First-principles data

detailed balance with unit sticking on rev-vdW-DF2 predicts that Al(CH3)Cl2 adsorbed on Co(0001) (remark: this method missed its lab check on binding energies; a bond is so stretched that an adsorbate may be little more than its pieces; some starts fell apart, so it may be short-lived) has a log10 k_des (s⁻¹) at 200 °C of -2.3, a log10 k_des (s⁻¹) at 300 °C of 1.0 and a log10 k_des (s⁻¹) at 400 °C of 3.2.

detailed balance with unit sticking on r2SCAN+rVV10//rev-vdW-DF2 predicts that CH2C(OH)CHCO adsorbed on Rh(100) (remark: the same calculation in rev-vdW-DF2 missed its lab check on binding energies) has a log10 k_des (s⁻¹) at 200 °C of -22.9, a log10 k_des (s⁻¹) at 300 °C of -15.4 and a log10 k_des (s⁻¹) at 400 °C of -10.2.

detailed balance with unit sticking on r2SCAN+rVV10//rev-vdW-DF2 gives CH3C(CH3)O adsorbed on Pt(111) (remark: the same calculation in rev-vdW-DF2 missed its lab check on binding energies) a log10 k_des (s⁻¹) at 200 °C of 8.0, a log10 k_des (s⁻¹) at 300 °C of 9.5 and a log10 k_des (s⁻¹) at 400 °C of 10.5.

detailed balance with unit sticking on r2SCAN+rVV10//rev-vdW-DF2 gives adsorbed HBr on the Mo–Si-terminated t-MoSi2(110) surface (t = tetragonal) (remark: the same calculation in rev-vdW-DF2 missed its lab check on binding energies) a log10 k_des (s⁻¹) at 200 °C of 8.3, a log10 k_des (s⁻¹) at 300 °C of 9.4 and a log10 k_des (s⁻¹) at 400 °C of 10.1.